Calculated properties

HSE06+SOC run on double perovskite Ba2MgWO6 (space group Fm-3m, #225), positive charge carriers (holes) finished: maximum S²σ/τ at 300 K = 37 ×10¹⁰ W/(m K² s), maximum S²σ/τ at 600 K = 65 ×10¹⁰ W/(m K² s), maximum S²σ/τ at 900 K = 77 ×10¹⁰ W/(m K² s)
r²SCAN run on alpha-RuP4 finished: square root of the a-axis mean-square displacement of Ru at 298 K = 0.053 Å, b-axis RMS displacement of Ru at 298 K = 0.053 Å, square root of the c-axis mean-square displacement (MSD) of Ru at 298 K = 0.050 Å, square root of the a-axis mean-square displacement of P at 298 K = 0.061 Å, b-axis RMS displacement of P at 298 K = 0.060 Å, square root of the c-axis mean-square displacement (MSD) of P at 298 K = 0.060 Å
r2SCAN+rVV10 run on ordered SrSe0.2S0.8 (space group C2/m, #12) finished: root-mean-square displacement of Sr along one axis at 298 K = 0.091 Å, root-mean-square displacement of Se along one axis at 298 K = 0.090 Å, root-mean-square displacement of S along one axis at 298 K = 0.092 Å
r²SCAN run on Ca3SiO5 (space group P63mc, #186) (remark: signs depend on the cell's orientation) finished: piezoelectric stress coefficient e15 = 0.18 C/m2, piezoelectric stress coefficient e31 = 0.61 C/m2, piezoelectric stress coefficient e33 = -0.94 C/m2